- a free-standing (112) film of 10 cation layers cut from tetragonal (P42/nmc) Hf0.5Zr0.5O2, indexed on a 3.6 × 3.6 × 5.2 Å cell, Hf and Zr in alternate planes, bare: r2SCAN+rVV10 (remark: this method missed its lab check; it may have no barrier to the lower form; only metastable) Δd_1,2/d_bulk (cation layers counted from the surface, average of both surfaces) -17.6 %, Δd_2,3/d_bulk (cation layers counted from the surface, average of both surfaces) 13.3 %, Δd_3,4/d_bulk (cation layers counted from the surface, average of both surfaces) -2.9 %, Δd_4,5/d_bulk (cation layers counted from the surface, average of both surfaces) 1.4 %, Δd_5,6/d_bulk (cation layers counted from the surface, average of both surfaces) 0.1 %
- Si-terminated Mo5Si3(110) with an adlayer of PF3, 1.01 nm² cell: rev-vdW-DF2 (remark: not checked against measurements; at best metastable in rev-vdW-DF2; a forced packing, past saturation) E_ads per adsorbate at 6.0 nm⁻² (average, negative = bound) -0.36 eV